DFT results

Ti4ZnAl11 in P4mm
functional: r²SCAN
volumetric mass density: 3.71 g/cm³
energy relative to competing phases: 15 meV atom⁻¹
cohesive energy per atom: 4.15 eV/atom
D(E$_F$): 0.30 per eV per atom

tetragonal LiO$_2$Y in I4$_1$/amd
functional: r²SCAN
volumetric mass density: 4.16 g/cm³
energy relative to competing phases: 32 meV atom⁻¹
cohesive energy per atom: 5.99 eV/atom
measured: LiO2Y (phase not stated): density 4.12 g/cm³

Hf$_4$In$_2$N$_3$ in R-3m
functional: r²SCAN
volumetric mass density: 11.78 g/cm³
cohesive energy per atom: 6.30 eV/atom
D(E$_F$): 0.25 per eV per atom

Ir$_3$Pb$_7$ in Im-3m, ISPIN = 1
functional: r²SCAN
volumetric mass density: 14.07 g/cm³
cohesive energy per atom: 4.03 eV/atom
D(E$_F$): 0.474 per eV per atom

AcClS in F-43m
functional: r2SCAN+rVV10
volumetric mass density: 5.64 g/cm³
energy relative to competing phases: 23 meV atom⁻¹
cohesive energy per atom: 5.46 eV/atom

rock-salt zinc monoxide
functional: r²SCAN
volumetric mass density: 6.96 g/cm³
energy relative to competing phases: 103 meV atom⁻¹
cohesive energy per atom: 3.69 eV/atom
measured: density 6.91 g/cm³ (rock salt); ZnO (P63mc): cohesive energy 728.18 kJ/mol, or 3.7735 eV per atom (standard enthalpy of atomisation at 298 K)

TiNiPt3Zn3 in Pm
functional: r²SCAN
volumetric mass density: 13.17 g/cm³
energy relative to competing phases: 88 meV atom⁻¹
cohesive energy per atom: 4.44 eV/atom
D(E$_F$): 0.40 per eV per atom

pyrochlore O$_{13}$Pb$_4$Ru$_4$
functional: r²SCAN
volumetric mass density: 8.78 g/cm³
cohesive energy per atom: 4.76 eV/atom
D(E$_F$): 0.274 per eV per atom